Calculated properties

According to r2SCAN+U, NaZr2TiF11 (C2/m) has a Bader volume averaged over Na sites of 8.5 Å3, a Bader volume averaged over Zr sites of 9.6 Å3, a Bader volume averaged over Ti sites of 11.0 Å3 and a Bader volume averaged over F sites of 16.1 Å3.
According to r2SCAN+U, GdCu3(OH)6Cl3 (P-3m1) has a n(Gd 5d) per atom summed over filled states of 1.1, an occupied Gd 5d band center relative to the valence band maximum of -3.50 eV, a n(Gd 4f) per atom summed over filled states of 7.1, an occupied Gd 4f band center relative to the valence band maximum of -2.94 eV, a n(Cu 3d) per atom summed over filled states of 9.2 and an occupied Cu 3d band center relative to the valence band maximum of -3.14 eV.
According to r2SCAN+rVV10, Ba2CuAgSb2 (P-6m2) has an electron effective mass of 0.47 mₑ.
At the r2SCAN+rVV10 level, Ba2AuZrTe5 (Cmc2_1) shows a volume of 33 Å3/atom.
At the r2SCAN+rVV10 level, Rb2LiCl3 (Cmcm) shows a principal EFG component V_zz at the Li site of 0.02 ×10²¹ V/m², an EFG asymmetry parameter η at the Li site of 0.37, a magnitude of C_Q(Li) of 0.019 MHz and a maximum lithium nuclear quadrupole resonance (NQR) frequency of 0.010 MHz.
At the r²SCAN level, GdThAu2 (Pmn21) shows a total magnetic moment per atom of 0.0 μB per atom.
According to r²SCAN, Sc2GeP (Cmcm) has a principal EFG component V_zz at the Ge site of -11.2 ×10²¹ V/m², an EFG asymmetry parameter η at the Ge site of 0.37, a magnitude of C_Q(Ge) of 53.0 MHz, a maximum germanium nuclear quadrupole resonance (NQR) frequency of 8.73 MHz, a principal EFG component V_zz at the P site of -2.19 ×10²¹ V/m² and an EFG asymmetry parameter η at the P site of 0.09.
According to r²SCAN, SrAg2Ta2O7 (Immm) has a D_calc of 7.75 g/cm^3.
At the r²SCAN level, CaIn6Ga (P4/mmm) shows an optical dielectric constant (real part, 633 nm) of -35 and an ε″(633 nm) of 19.
At the r²SCAN level, Rh4PtAl5 (P4/mmm) shows a bulk modulus B_0 of 214 GPa.
At the r2SCAN+rVV10 level, TlPb3Br7 (C2/m) shows a formation energy per atom of -1.0 eV atom⁻¹.
At the r²SCAN level, AgBiF4 (I4_1/amd) shows a shortest Bi–F bond length of 2.38 angstrom and a shortest Ag–F bond length of 2.53 angstrom.
According to r2SCAN+rVV10, Ba2PdP3 (P2_1/c) has an elastic stiffness constant C11 of 86.3 GPa, an elastic stiffness constant C12 of 40.3 GPa, an elastic stiffness constant C13 of 35.0 GPa, an elastic stiffness constant C22 of 144 GPa, an elastic stiffness constant C23 of 39.4 GPa and an elastic stiffness constant C33 of 89.5 GPa.
According to r2SCAN+U, ZnMo2O4 (Fd-3m) has a Bader volume averaged over Zn sites of 11.2 Å3, a Bader volume averaged over Mo sites of 12.0 Å3 and a Bader volume averaged over O sites of 12.2 Å3.
According to r²SCAN, Ta4V3Rh (P4/mmm) has a maximum ρλ over the transport axes of 17.2 ×10⁻¹⁶ Ω m².
According to r²SCAN, Cu7Au3Ga4 (C2/m) has an absorptive part of the interband relative permittivity at 0.5 eV of 93, an absorptive part of the interband relative permittivity at 0.75 eV of 41, an absorptive part of the interband relative permittivity at 1 eV of 22, an absorptive part of the interband relative permittivity at 1.25 eV of 16, an absorptive part of the interband relative permittivity at 1.5 eV of 14 and an absorptive part of the interband relative permittivity at 2 eV of 14.
At the r²SCAN level, BaAuAl3 (I4mm) shows a formation energy per atom of -0.5 eV atom⁻¹.
According to r²SCAN, Ti4Fe3Cu (P4/mmm) has a Bader volume averaged over Ti sites of 10.2 Å3, a Bader volume averaged over Fe sites of 16.8 Å3 and a Bader volume averaged over Cu sites of 17.1 Å3.
According to r²SCAN, ZrRh3Al2 (P4/mmm) has a n(Zr 4d) per atom summed over filled states of 2.9, an occupied Zr 4d band centre relative to E_F of -2.48 eV, a n(Rh 4d) per atom summed over filled states of 8.4, an occupied Rh 4d band centre relative to E_F of -2.93 eV, a n(Al 3p) per atom summed over filled states of 2.1 and an occupied Al 3p band centre relative to E_F of -4.10 eV.
At the r²SCAN level, NaSr3OsO6 (R-3c) shows an AFM ordering temperature (T_N) of 75 K, a magnetic ordering temperature in the mean-field approximation of 101 K, a Curie-Weiss temperature θ_CW of -116 K, an energy width of the spin-wave spectrum of 19 meV, a spin-wave velocity along the fastest direction of 11 km/s and a lowest magnon velocity of 8.5 km/s.
At the r²SCAN level, CsRu(SO4)2 (R-3) shows a n(Cs 5p) per atom summed over filled states of 6.0, an occupied Cs 5p band center relative to the valence band maximum of -7.31 eV, a n(Ru 4d) per atom summed over filled states of 6.2, an occupied Ru 4d band center relative to the valence band maximum of -2.08 eV, a n(S 3p) per atom summed over filled states of 1.2 and an occupied S 3p band center relative to the valence band maximum of -8.07 eV.
According to r²SCAN, TmPtAs (P63/mmc) has a Bader partial charge averaged over Tm sites of 1.79 e, a Bader partial charge averaged over Pt sites of -1.16 e and a Bader partial charge averaged over As sites of -0.63 e.
According to r²SCAN, ordered CoSb0.5As0.5 (Pmmn) has a n(Co 3d) per atom summed over filled states of 8.0, an occupied Co 3d band centre relative to E_F of -1.93 eV, a n(Sb 5s) per atom summed over filled states of 1.7, an occupied Sb 5s band centre relative to E_F of -10.06 eV, a n(Sb 5p) per atom summed over filled states of 3.4 and an occupied Sb 5p band centre relative to E_F of -4.16 eV.
According to r2SCAN+U shifted to the HSE06 gap, LiCo2O4 (P2/m) has a refractive index extrapolated to infinite wavelength of 2.49, an electronic dielectric constant of 6.20, a refractive index at 589 nm of 2.72, an optical birefringence (λ → ∞) of 0.453, an optical birefringence at 589 nm of 0.581 and an optical absorption edge at 1 μm⁻¹ (direct transitions only) of 2.51 eV.
At the r2SCAN shifted to the HSE06 gap level, NbNiGa (F-43m) shows a refractive index extrapolated to infinite wavelength of 5.67, an electronic dielectric constant of 32.1, a refractive index at 589 nm of 6.29, an optical absorption edge at 1 μm⁻¹ (direct transitions only) of 0.28 eV, a calculated energy difference ΔE (absorption onset minus band gap) of 0.07 eV and an optical absorption edge at 10 μm⁻¹ (direct transitions only) of 1.01 eV.
At the r²SCAN level, YTiO3F (C2/m) shows a principal EFG component V_zz at the F site of -2.22 ×10²¹ V/m² and an EFG asymmetry parameter η at the F site of 0.17.
At the r²SCAN level, Mg2Ni3Al (P63/mmc) shows a reflectance at 450 nm of 44 %, a reflectance at 550 nm of 57 %, a reflectance at 633 nm of 65 % and a reflectance at 650 nm of 66 %.
According to r²SCAN, LaIrPd (Imma) has an absorption cross section per unit volume of a small sphere in water from 400 to 700 nm of 13 μm²/μm³ and an absorption cross section per unit volume of a small sphere in water from 700 to 1350 nm of 3.5 μm²/μm³.
According to r²SCAN, YRu2RhGa4 (R-3m) has a 4d-projected local density of states at the Fermi level per eV per yttrium atom of 0.47, a 4d-projected local density of states at the Fermi level per eV per ruthenium atom of 0.80, a 4d-projected local density of states at the Fermi level per eV per rhodium atom of 0.27, a 4s-projected local density of states at the Fermi level per eV per gallium atom of 0.042 and a 4p-projected local density of states at the Fermi level per eV per gallium atom of 0.19.
At the r²SCAN level, Ba2TiIrO6 (Fm-3m) shows an optical dielectric constant (real part, 633 nm) of 8.4 and an ε″(633 nm) of 0.19.
According to r²SCAN, Ag3SnSb (P2_1/m) has a calculated energy gap of 0.0 eV.
According to r²SCAN, LaPt2Ga2 (I4/mmm) has a Bader volume averaged over La sites of 21.4 Å3, a Bader volume averaged over Pt sites of 24.8 Å3 and a Bader volume averaged over Ga sites of 14.1 Å3.